Co$_{4}$Be$_{3}$P (space group P1) was studied in r2SCAN, where its magnetic moment equals 0.0 μB/atom. In the lab, CrI2 (phase not stated) shows a formation enthalpy of -37.5 kcal/mol (298 K). Within r2SCAN+rVV10, CrI$_{2}$ (space group P$\bar{3}$1c) is found to have a formation energy of -0.5 eV/atom. CaTi$_{2}$O$_{4}$ (space group I4$_{1}$/a) was studied in r2SCAN+U, where its formation energy equals -3.2 eV/atom. Within r2SCAN+rVV10, Li$_{2}$TcBr$_{6}$ (space group R$\bar{3}$) is found to have a volume of 25 Å³/atom. TlLuOS (space group R$\bar{3}$m) was studied in r2SCAN+rVV10, where its density equals 8.75 g/cm³ and its cohesive energy equals 5.54 eV/atom. BaSO4 (space group P-1) was studied in r2SCAN, where its magnetic moment equals 0.0 μB/atom. ordered Hf$_{0.5}$Zr$_{0.5}$O (space group P$\bar{6}$) was studied in HSE06, where its theoretical band gap equals 0.2 eV. NaSiH3 (space group R3m) was studied in PBE, where its volume equals 18 Å³/atom.